DFT results

* hexagonal Pt3Nb5 [P6_3/mcm, No. 193]: r2SCAN atomic volume 17.5 Å^3/atom